Computed values

| Compound | Symmetry | Case | expt. | Theory | Remark | Surface energy [J/m2] |
|---|---|---|---|---|---|---|
| NiPt | Pmma | (100) surface | - | DFT-r2SCAN | - | 1.76 |
| Li2Hf2RhPtAlSn | R3m | (0001) surface | - | DFT-r2SCAN | may be polar | 1.59 |
| (121)-oriented Al2ZnS4 surface | #82 | - | - | DFT-r2SCAN | - | 0.77 |
| SrF2 | P4/nmm | (101) surface | SrF2 (fluorite, Fm-3m): surface energy 0.42 J/m² (controlled cleavage) | DFT-r2SCAN | - | 0.44 |
| (100)-oriented BeCo2 surface | #139 | - | - | DFT-r2SCAN | - | 2.74 |
| (2-1-13)-oriented AlGa4Cu3V12N4 surface | #146 | - | - | DFT-r2SCAN | - | 2.67 |
| (10-11)-oriented delta-MoN surface | #186 | - | - | DFT-r2SCAN | - | 2.33 |
| HfO2 | Pca21 | (111) surface | - | DFT-r2SCAN | may be polar | 1.65 |
| (011)-oriented Ti3BO surface | #62 | - | - | DFT-PBEsol | - | 2.69 |
| (111)-oriented W2Mn7N9 surface | #5 | - | - | DFT-r2SCAN | - | 1.61 |
| (113)-oriented PtPdNi4 surface | #38 | - | - | DFT-r2SCAN | - | 1.75 |
| (010)-oriented GaCr3C surface | #63 | - | - | DFT-r2SCAN | - | 2.11 |
| (001)-oriented Mn5TcCr4H10 surface | #123 | - | - | DFT-r2SCAN | - | 1.89 |
| (123)-oriented Al2MgO4 surface | #82 | - | Al2MgO4 (spinel, Fd-3m): mean surface energy 1.8 J/m² (surface enthalpy, average over faces, derived indirectly, oxide melt solution calorimetry) | DFT-r2SCAN | may be polar | 1.77 |
| Mo4CP2 | Pbam | (201) surface | - | DFT-r2SCAN | - | 1.62 |
| (101)-oriented VMgSiO4 surface | #74 | - | - | r²SCAN+U | may be polar | 1.87 |
| Ti4CrMnInSb | Pmm2 | (111) surface | - | DFT-r2SCAN | - | 1.51 |
| (10-14)-oriented OsCrSr2O6 surface | #148 | - | - | r²SCAN+U | - | 1.59 |
| CuNiO2 | I41/amd | (001) surface | - | r²SCAN+U | - | 0.75 |
| (201)-oriented TiSe2S surface | #11 | - | - | r²SCAN+rVV10 | - | 0.29 |
| (001)-oriented Mn2MgSr2P2O2 surface | #139 | - | - | DFT-r2SCAN | may be polar | 1.48 |
| (101)-oriented MnZnGeO4 surface | #62 | - | - | r²SCAN+U | - | 1.13 |
| (10-1)-oriented VNbSe6 surface | #6 | - | - | r²SCAN+rVV10 | - | 0.19 |
| AlVO4 | Cmcm | (011) surface | - | DFT-r2SCAN | - | 0.68 |
| (100)-oriented CuY2Te4 surface | #227 | terminated at a different atomic plane | - | DFT-r2SCAN | - | 0.43 |
| CoPd | Cmcm | (100) surface | - | DFT-r2SCAN | - | 1.90 |
| (211)-oriented AlCo4Mn3 surface | #229 | - | - | DFT-r2SCAN | - | 2.67 |
| ScFeGe | P-62m | (10-10) surface | - | DFT-r2SCAN | - | 1.73 |
| (001)-oriented TiLaN2 surface | #129 | - | - | DFT-PBEsol | - | 1.43 |
| (110)-oriented CaNaP surface | #129 | - | - | DFT-r2SCAN | - | 0.56 |
| (011)-oriented AlIrMn3 surface | #19 | - | - | DFT-r2SCAN | - | 1.91 |
| (10-1)-oriented GaTaHf3Si surface | #5 | - | - | DFT-r2SCAN | - | 2.41 |